DFT results

We ran r²SCAN+rVV10 with HSE06 band edges on WS2 on MoTe2 (remark: this method failed a lab check: barrier for holes) and found that its valence band discontinuity ΔEv (positive if higher in MoTe₂) is 0.738 eV. We ran r²SCAN+rVV10 with HSE06 band edges on GaGeTe on GaSe (remark: this method failed a lab check: barrier for holes) and found that its valence band discontinuity ΔEv (positive if higher in GaSe) is -1.05 eV. When the 2D heterostructure ZrS₃/Cu₂WS₄ is calculated with r²SCAN+rVV10 with HSE06 band edges (remark: this method failed a lab check: barrier for holes), the valence band discontinuity ΔEv (positive if higher in Cu₂WS₄) is 0.272 eV. When the 2D heterostructure MoTeS/Mo₀.₂₅W₀.₇₅Te₂ is calculated with r²SCAN+rVV10 with HSE06 band edges (remark: unreliable, as it has next to no gap; this method failed a lab check: barrier for holes), the valence band discontinuity ΔEv (positive if higher in Mo₀.₂₅W₀.₇₅Te₂) is 1.25 eV. We ran r²SCAN+rVV10 with HSE06 band edges on HfSe2 on PtTe2 (remark: unreliable, as it has next to no gap; this method failed a lab check: barrier for holes) and found that its valence band discontinuity ΔEv (positive if higher in PtTe₂) is 1.19 eV. When the 2D heterostructure HfSeS/MoS₂ is calculated with r²SCAN+rVV10 with HSE06 band edges (remark: this method failed a lab check: barrier for holes), the valence band discontinuity ΔEv (positive if higher in MoS₂) is -0.115 eV. We ran r²SCAN+rVV10 with HSE06 band edges on PtO2 on HfNBr (remark: this method failed a lab check: barrier for holes) and found that its valence band discontinuity ΔEv (positive if higher in HfNBr) is 1.26 eV. When the 2D heterostructure PtTeSe/MoSSe is calculated with r²SCAN+rVV10 with HSE06 band edges (remark: this method failed a lab check: barrier for holes), the valence band discontinuity ΔEv (positive if higher in MoSSe) is -0.00309 eV. When the 2D heterostructure GaS/SnSe₂ is calculated with r²SCAN+rVV10 with HSE06 band edges (remark: this method failed a lab check: barrier for holes), the valence band discontinuity ΔEv (positive if higher in SnSe₂) is 0.324 eV. We ran r²SCAN+rVV10 with HSE06 band edges on PtSeS on HfSe2 (remark: this method failed a lab check: barrier for holes) and found that its valence band discontinuity ΔEv (positive if higher in HfSe₂) is 0.811 eV. We ran r²SCAN+rVV10 with HSE06 band edges on the 2D heterostructure CdI₂/SnS₂ (remark: this method failed a lab check: barrier for holes) and found that its valence band discontinuity ΔEv (positive if higher in SnS₂) is -0.708 eV. We ran r²SCAN+rVV10 with HSE06 band edges on the 2D heterostructure MoS₂/ZrSeS (remark: this method failed a lab check: barrier for holes) and found that its valence band discontinuity ΔEv (positive if higher in ZrSeS) is -0.0198 eV. When the 2D heterostructure MgAl₂S₄/SnS₂ is calculated with r²SCAN+rVV10 with HSE06 band edges (remark: this method failed a lab check: barrier for holes), the valence band discontinuity ΔEv (positive if higher in SnS₂) is -1.44 eV. When the 2D heterostructure WTeSe/MoSe₂ is calculated with r²SCAN+rVV10 with HSE06 band edges (remark: this method failed a lab check: barrier for holes), the valence band discontinuity ΔEv (positive if higher in MoSe₂) is -0.204 eV. We ran r²SCAN+rVV10 with HSE06 band edges on the 2D heterostructure SiH/ZrSSe (remark: unreliable, as it has next to no gap; this method failed a lab check: barrier for holes) and found that its valence band discontinuity ΔEv (positive if higher in ZrSSe) is -0.767 eV. When HfS2 on PtS2 is calculated with r²SCAN+rVV10 with HSE06 band edges (remark: this method failed a lab check: barrier for holes), the valence band discontinuity ΔEv (positive if higher in PtS₂) is -0.0332 eV. When the 2D heterostructure ZrSe₂/MoSSe is calculated with r²SCAN+rVV10 with HSE06 band edges (remark: this method failed a lab check: barrier for holes), the valence band discontinuity ΔEv (positive if higher in MoSSe) is 0.356 eV. We ran r²SCAN+rVV10 with HSE06 band edges on the 2D heterostructure TeO₂/PtO₂ (remark: this method failed a lab check: barrier for holes) and found that its valence band discontinuity ΔEv (positive if higher in PtO₂) is -1.54 eV. We ran r²SCAN+rVV10 with HSE06 band edges on Mo0.5W0.5Se2 on WS2 (remark: this method failed a lab check: barrier for holes) and found that its valence band discontinuity ΔEv (positive if higher in WS₂) is -0.399 eV. When the 2D heterostructure InSe/PdSe₂ is calculated with r²SCAN+rVV10 with HSE06 band edges (remark: this method failed a lab check: barrier for holes), the valence band discontinuity ΔEv (positive if higher in PdSe₂) is 0.521 eV. When WTeSe on ZrSe2 is calculated with r²SCAN+rVV10 with HSE06 band edges (remark: this method failed a lab check: barrier for holes), the valence band discontinuity ΔEv (positive if higher in ZrSe₂) is -0.528 eV. When the 2D heterostructure In2Se3-tet/PtSe₂ is calculated with r²SCAN+rVV10 with HSE06 band edges (remark: this method failed a lab check: barrier for holes), the valence band discontinuity ΔEv (positive if higher in PtSe₂) is -0.338 eV. We ran r²SCAN+rVV10 with HSE06 band edges on the 2D heterostructure SnS₂/arsenene (remark: this method failed a lab check: barrier for holes) and found that its valence band discontinuity ΔEv (positive if higher in arsenene) is 1.71 eV. We ran r²SCAN+rVV10 with HSE06 band edges on the 2D heterostructure HfSe₂/MoSeTe (remark: unreliable, as it has next to no gap; this method failed a lab check: barrier for holes) and found that its valence band discontinuity ΔEv (positive if higher in MoSeTe) is 0.802 eV.